NaCl-type CaTe, +1% biaxial strain in the (001) plane
functional: PBEsol
polycrystalline longitudinal elastic wave velocity v_l: 4.010 km s⁻¹
transverse sound velocity v_t of the polycrystalline aggregate: 2.367 km s⁻¹
Debye characteristic temperature from elastic data: 246.8 K

L12 TiPd3 (Pm-3m)
functional: rev-vdW-DF2
remark: without LO-TO splitting
highest Γ-point phonon frequency: 218 cm⁻¹

zinc-blende BeS, +0.8% uniaxial strain along [111]
functional: PET-MAD-S 1.6 (machine-learned potential)
volume: 14.5 Å³ per atom

trigonal Zr₃MoAl₂N₂ (No. 156)
functional: r2SCAN
volume: 15.5 Å³ per atom

trigonal SrZn₂N₂ (No. 164)
functional: PBEsol
density ρ: 6.176 g/cc
mean NN distance: 2.220 Å
a-axis lattice constant: 3.513 Å
c-axis length: 6.198 Å
mean distance d_avg of the 4 nearest atoms from the N site: 2.133 Å

TaW (Pm-3m)
functional: PBEsol
B_0: 265 GPa

B3 BeTe
functional: SCAN
calculated energy gap: 2.24 eV
experiment: band gap 2.8 eV (indirect)

tetragonal RhCuAl₂ (No. 123)
functional: PET-OMAD-S (machine-learned potential)
arithmetic mean of the Voigt and Reuss shear moduli: 64.08 GPa
isotropic Young's modulus in the Voigt–Reuss–Hill (VRH) scheme: 168.7 GPa
stiffness matrix element C11: 211.8 GPa
stiffness matrix element C12: 117.9 GPa
stiffness matrix element C13: 136.1 GPa
stiffness matrix element C33: 178.0 GPa

hexagonal InN
functional: SevenNet-0 (machine-learned potential)
E_f: 0.04 eV/atom
experiment: formation enthalpy -4.8 kcal/mol, or -0.104 eV/atom (298 K)

hexagonal CuPt (No. 187)
functional: PBEsol
B_0: 227 GPa

tetragonal Ti₂HfCN₂ (No. 139)
functional: LDA
volume: 10.1 Å³ per atom

orthorhombic Ca2Si (Pnma)
functional: PBEsol
B_0: 38 GPa

rhombohedral ordered AlAs₀.₅P₀.₅ (No. 166)
functional: PET-OMAD-S (machine-learned potential)
B_0: 92 GPa

trigonal GaBP₂ (No. 156)
functional: LDA
remark: doubtful: the gap is so narrow that the bands may be inverted
effective mass of electrons: 0.32 m_e

Na3OCl (Pm-3m), +1.5% biaxial strain in the (001) plane
functional: r2SCAN
ΔE vs. the undeformed cell: 2.125 meV/atom
mean biaxial stress (tension positive): 1.196 GPa

tetragonal AgAuI₂ (No. 140)
functional: PET-OMat-S (machine-learned potential)
remark: without LO-TO splitting
highest Γ-point phonon frequency: 169 cm⁻¹

tetragonal LaMo₂B₂ (No. 139)
functional: PBE
electronic density of states near the Fermi level (within about 0.2 eV): 0.276 states/eV per atom

2H-CuYO₂
functional: PBEsol
remark: without LO-TO splitting
highest Γ-point phonon frequency: 730 cm⁻¹

MgHgS2 (P-4m2), -2% biaxial strain in the (001) plane
functional: PBE
harmonic mean of the directional hole effective masses: 0.361 m_e
ΔE vs. the undeformed cell: 3.148 meV/atom
mean biaxial stress (tension positive): -1.012 GPa

Ti2PtAl (I4/mmm)
functional: PET-OMat-S (machine-learned potential)
remark: doubtful: the cell is unstable against strain in DFT
stiffness matrix element C11: 136.7 GPa
stiffness matrix element C12: 152.1 GPa
stiffness matrix element C13: 115.5 GPa
stiffness matrix element C33: 202.5 GPa
stiffness matrix element C44: 84.64 GPa

Li2PtCl6 (Fm-3m)
functional: SCAN
effective mass of electrons: 0.56 m_e

rhombohedral ZrMoGe₂ (No. 166)
functional: PET-OMAD-S (machine-learned potential)
E_f: -0.23 eV/atom

tetragonal BaAuSF (No. 129)
functional: LAK
harmonic mean of the directional hole effective masses: 1.003 m_e

cubic MgPd (No. 221), on the lattice of MgAu
functional: PBEsol
B_0: 61 GPa